Compound & Case & Theory & Remark & net Bader charge per unit area of the lower W$_2$N [e/nm²] & Areal Bader charge density of the top Ir [e/nm²] \\
\hline
W2N (fcc metal with ordered N in half of its octahedral holes)(001) / fcc Ir(111) junction & lower crystal first, 5:15 ratio of surface cells, max. strain 2.1%, 4° between close-packed directions of adjacent crystals & DFT-r2SCAN & an idealized interface; a lower structure may exist & 4.6 & -4.6 \\